{"compound": "CdIn2GeAs4", "space_group": "I-42m", "system": "Sn on In's site", "method": "DD-RSH-CAM", "(+/0) donor level above the valence band [eV]": 0.54, "(+/0) donor level below the conduction band [eV]": 0.00}
{"compound": "tau-boride Al3Co20B6", "system": "(100) surface, terminated by half a plane of Al, with B beneath", "method": "r²SCAN", "mean of the two principal surface stresses (tension positive) [N/m]": 1.5}
{"compound": "rutile SnO2", "space_group": "P42/mnm, tetragonal", "system": "N incorporated on the O sublattice paired with Ta incorporated on the Sn sublattice (N_O–Ta_Sn)", "method": "r²SCAN", "remark": "N_O–Ta_Sn(+6) may not be converged; the host may rearrange around N_O–Ta_Sn(+6); N_O(+5) can rearrange into a lower defect; N_O(+5) may not be converged; the host may rearrange around N_O(+5)", "E_bind for N_O^5+ + Ta_Sn^+ → (N_O–Ta_Sn)^6+ (isolated defects minus complex) [eV]": -0.56}
{"compound": "ZnGaInO4", "system": "interstitial Mg diffusion, ordered crystalline, +2 charge state", "method": "RPA+ on r2SCAN's orbitals", "remark": "this method missed its lab check", "[0 1 0] migration barrier [eV]": 0.84}